{"formula": "amorphous HfO2 with 6.7×10¹⁴ OH/cm²", "case": "reaction SiH3(nBu) → SiH2(nBu)* + H* (with one of the surface's OH pulled off it and onto the Si in the product's settled form, so that the unit has no bond to the surface; SiH3(nBu) = butylsilane), 1.19 nm² cell", "xc": "r²SCAN+rVV10", "remark": "one patch of a glass that a learned potential made", "QTAIM charge of the reacting Hf atom at the transition state [e]": 2.66, "QTAIM charge of the reacting O atom at the transition state [e]": -1.48, "QTAIM charge of the reacting Si atom at the transition state [e]": 2.92, "QTAIM charge of the reacting H atom at the transition state [e]": -0.59}